When the C-C pair (C off-centre on a vacant Ni site) in NiAl (Pm-3m) (CsCl type structure, 108-site supercell, 3.62 Å apart, on lattice sites 4.96 Å apart, sharing 1 host neighbour, each C beside 1 Ni and 4 Al) is calculated with PBEsol on rescaled r2SCAN geometries (remark: not checked against measurements; the lone C has another site of nearly the same energy; may include binding to the vacancy beside C), the binding energy Eb (positive values indicate an attractive interaction) is -0.009 eV. When one H2O molecule in HfO2 with an amorphous structure (at one cell's lowest site, centred 2.1 Å from the nearest atom of the undisturbed glass, closest contact H to O 1.33 Å, at rest) is calculated with r2SCAN+rVV10 (remark: a learned potential made the glass; for the intact gas, which may also react with the glass), the rigid-host harmonic frequency ω of guest mode 7 (in descending order of frequency) is 580 1/cm, the rigid-host harmonic frequency ω of guest mode 8 (in descending order of frequency) is 310 1/cm and the rigid-host harmonic frequency ω of guest mode 9 (in descending order of frequency) is 220 1/cm. We ran ωB97M-V//ωB97X-D3(BJ) on the H⁻ + NH2⁺ ion-pair channel of gas-phase NH3 under electron impact (remark: not checked against measurements) and found that its thermodynamic threshold energy at 0 K is 14.89 eV. When an O atom (bonded to 2 In and 1 Zn; to 2 In, 1 Ga and 1 Zn without the defect; 2.89 Å from the defect) at interstitial H (charge -1; as H on metal; nearest metals Zn at 1.6 Å, In at 2.1 Å, Ga at 2.7 Å, Zn at 2.8 Å and In at 3.2 Å) in amorphous In-Ga-Zn oxide (In:Ga:Zn = 2:1:1) is calculated with LAK on r2SCAN geometries (remark: such values missed their lab check; a learned potential made the glass; usually not the lowest form at this charge), the ¹⁷O quadrupole coupling C_Q (eQV_zz/h) is 2.39 MHz. When a Pca2_1 ZrO2 (101) slab in vacuum (8 cation layers) (polar axis c, with 5 H2O taken up on each face per 37 Å² cell) is calculated with PBEsol on r2SCAN+rVV10 geometries (remark: not checked against measurements; includes the effect of the field from its faces' net charge; it may have no barrier to the lower form; only metastable), the slab energy in excess of the bulk crystal and free H2O at 0 K, divided by the total area of both surfaces is -0.631 J/m² and the energy with respect to the bulk monoclinic (P21/c) phase and isolated H2O at 0 K is -130.4 meV per cation. When the reaction SiH2(NEt2)2 → C8H21N2Si* + H* (by C-H scission; SiH2(NEt2)2 = bis(diethylamino)silane) on clean Mo(110) (1.12 nm² cell, gas at 10 Pa) is calculated with transition-state theory on optB88-vdW//r2SCAN+rVV10 (remark: r2SCAN+rVV10 missed its lab check on sticking probabilities; crowded by its periodic images; with estimated vibrations), the base-10 logarithm of the per-site net rate in s⁻¹ at 150 °C, assuming no competing reactions is 4.2, the base-10 logarithm of the per-site net rate in s⁻¹ at 250 °C, assuming no competing reactions is 4.2, the base-10 logarithm of the per-site net rate in s⁻¹ at 350 °C, assuming no competing reactions is 4.2 and the base-10 logarithm of the per-site net rate in s⁻¹ at 450 °C, assuming no competing reactions is 4.2. We ran LDA on Mg-doped wurtzite ZnO with Mg on 50% of cation sites ((0001) film at +2% biaxial strain, one quasi-random Zn24Mg24O48 cell) (remark: not checked against measurements) and found that its a-axis lattice constant is 3.280 Å and its c-axis lattice constant is 4.953 Å. When gaseous CoH(CO) (name: carbonylhydridocobalt) is calculated with PBE0-D3(BJ)//ωB97X-D3(BJ) (remark: not checked against measurements; a ground state's spin is unsure), the IE_ad is 8.27 eV.